{"compound": "reaction 3 MoO2Cl2(g) → Mo(s) + 2 MoOCl3(g) + 2 O2(g)", "method": "ωB97M(2) with measured sublimation enthalpies", "remark": "the same calculation in ωB97M-V missed its lab check", "reaction enthalpy at 298 K [eV]": 9.83}